First-principles data

compound, case, method, O-C bond length in the transition state (breaking bond) [angstrom], "imaginary frequency of the transition state (magnitude, rigid slab) [cm^-1]", net Bader charge on the adsorbate in the activated complex [e], ΔZPE‡ (forward) [eV]
the reaction HCOOH* → CHOH* + O* on Ru(10-15) precovered with 1.8 (Cp) per nm², 1.69 nm² cell, rev-vdW-DF2, 1.91, 299, -0.74, -0.04